Simulation summary

| Crystal | System | Method | Remark | Potential energy relative to the slab at rest and the projectile at infinity [eV] |
|---|---|---|---|---|
| Si(100)-(2×1), with one Cl on each dimer atom | one impact of a neutral 50 eV Ar atom, incident along the normal, on a line that passes 1.91 Å from Si 1.2 Å below the top and 0.14 Å from Si 2.5 Å below the top, slab at 0 K, at the moment of the greatest force on the projectile | r2SCAN meta-GGA | not checked against measurements; one trajectory, not a mean | 24.50 |